Calculated properties

Formula  Symmetry  Case  Method  Remark  Result
the reactant complex of the gas-phase protolysis MoH2(EtCp)2 + HCl → MoH2(EtCp)Cl + EtCpH  -  singlet; EtCpH: 1-ethylcyclopentadiene  ωB97X-D3(BJ)  -  entropy change from the isolated reactants at 298 K and 1 bar -137.0 J/(mol K); Hirshfeld group charge Q of the atoms originating from the first reactant 0.09 e
normal Si-O bond near the interface of a-Al2O3 on a-SiO2  -  0.4 Å into the amorphous Al2O3 from interface 1, total charge 0, reaction: Si-O + H2 → Si-H + H-O  r2SCAN  one path at one site in one model; more than one step, with one saddle converged; only H's modes are counted, with one too many at the saddle; not checked against measurements  forward-barrier shift from zero-point motion with hydrogen 0.079 eV; zero-point energy correction to the forward activation energy, with deuterium 0.056 eV; ΔZPE of the reverse barrier with hydrogen -0.105 eV; change in reverse barrier height due to zero-point energy, D case -0.074 eV; zero-point energy correction to the reaction energy, with hydrogen 0.184 eV; difference in zero-point energy between products and reactants, with deuterium 0.130 eV
amorphous HfO2 surface at a coverage of 6.7 F atoms per nm²  -  Hf atom (bonded to 4 Cl, and to 2 F of the surface) of intact adsorbed HfCl4, coverage 0.84 × 10¹⁴ cm⁻²  r2SCAN ΔSCF on r2SCAN+rVV10 geometries  its lab check passed, but had no case like this; one small patch, and a learned potential made the glass; the surface is metastable, as it has a lower form; a bond of the surface opens; less sure for a transition metal in a compound  Hf 4f7/2 CLS relative to the substrate component 1.00 eV; initial-state contribution to the Hf 4f7/2 core-level shift relative to the substrate peak 0.74 eV; Hf 4f7/2 XPS shift due to final-state effects, measured from the substrate's own peak 0.26 eV
the reaction Rh(hfac)(CO)2* → Rh(CF3C(O)CC(CF3)O)(CO)2* + H* on Rh(211) precovered with 5.6 CO per nm²  -  1.78 nm² cell, hfac: hexafluoroacetylacetonate  rev-vdW-DF2  this method missed its lab check on clean surfaces' barriers  activation energy from the adsorbed reactant 0.98 eV; E_TS relative to the gas-phase reactant -1.50 eV
w-aluminum nitride  -  substitutional molybdenum on the aluminum site, charge 0, spin 1/2, about Cs symmetry, nucleus: N with 3 Al at 1.87 to 1.89 Å and 1 Mo at 1.98 Å, 1.98 Å from the atom with the most spin, mean of 2 alike  HSE06  the ground state is unsure  ¹⁴N principal hyperfine coupling constant (smallest in magnitude) 3.23 MHz; ¹⁴N HFC principal value A_ii (second largest in magnitude) -3.67 MHz; principal ¹⁴N hyperfine coupling constant of largest magnitude -4.50 MHz; core-polarization correction to the ¹⁴N Fermi-contact hyperfine coupling -1.72 MHz
N2 adsorbed on Ru(0001) precovered with 0.6 cymene per nm²  -  1.59 nm² cell, cymene: p-cymene  RPBE//rev-vdW-DF2  the same calculation in rev-vdW-DF2 missed its lab check on clean surfaces; the clean surface's cell may differ in width  change in E_ads with respect to the pristine surface (positive = less strongly bound) 0.05 eV
a bilayer of PtSSe (S-Pt-Se from the bottom) on ZrS2 midway between AbC AcB and AbC BaC stacking  -  sites lettered from the bottom, anions in capitals, strained to a common lattice  HSE06-D3(BJ) on r2SCAN+rVV10 geometries  not checked against measurements; sensitive to the layer spacing, which this method didn't relax  energy referenced to the AbC AcB stacking order 28.76 meV per unit cell
amorphous InGaZnO_x (In/Ga/Zn molar ratio 3/1/1)  -  O atom (bonded to 2 In and 1 Ga at 1.94 to 2.09 Å), no defects, quench #8  HSE06 on r2SCAN geometries  such values missed their lab check; a learned potential made the glass  ¹⁷O quadrupole coupling C_Q (eQV_zz/h) 4.02 MHz
conversion of surface-bound H2 to 2 H adatoms on the Ir(211) facet with an EtCp surface density of 2.2 per nm²  -  cell cross-section 1.82 nm^2  harmonic transition-state theory on optB88-vdW//rev-vdW-DF2  the same calculation in rev-vdW-DF2 missed its lab check on clean surfaces' barriers; any barrier to entering the layer is left out; the saddle is mainly another motion than the bond's breaking  log10 of the probability of reaction per impinging gas molecule at 300 °C, provided the layer does not block it -1.5
monoclinic IGZO  P2/m  substitutional lithium on the zinc site adjacent to substitutional nitrogen on the oxygen site, ordered-cation cell, O site, neighbours 2 Ga + 2 Zn, d_avg = 2.03 Å, M = 2 μB (q = +2), M = 1 μB (q = +1), metastable at q = +2  HISS  one charge is never the lowest (negative U); such barriers missed their lab check, and real ones can be far lower  electron capture barrier E_b (classical, CCD, initial charge state q = +2) 0.14 eV; Marcus barrier for electron capture in charge state +2 0.14 eV; classical barrier for hole capture at charge state +1 (configuration-coordinate diagram) 0.00 eV; Marcus-theory energy barrier to hole capture, initial charge +1 0.01 eV
β-Si3N4(0001) with 6.0 Si-H and 6.0 NH per nm²  -  etch step (*N)2(*NH)SiH + HF(g) + HF(g) → (*N)2SiHF···*NH2 + HF(g) (HF adding across the Si-N back bond (to *NH), with a second HF as the proton's relay), 1.50 nm² cell  HSE06-D3(BJ)//r2SCAN+rVV10 with a CCSD(T) cluster correction  r2SCAN+rVV10 missed its lab check on barriers  activation energy from the adsorbed state 0.68 eV; transition-state energy relative to the separated reactants -0.11 eV; reverse activation energy relative to the adsorbed products 0.20 eV; maximum energy increase from any state to any later state along the reaction path, counting desorption 0.91 eV
monoclinic CoGe  C2/m  -  r2SCAN + Boltzmann transport  this method missed its lab check  xx component of the phonon-limited resistivity tensor at T = 673 K, a direction 121 uOhm cm; phonon-limited resistivity at 673 K, yy component, along b 15.0 uOhm cm; ρ_zz at 673 K (phonon-limited) 89.1 uOhm cm; phonon-limited resistivity at 673 K, xz component 2.69 uOhm cm; direction-averaged phonon-limited resistivity at 673 K 34.9 uOhm cm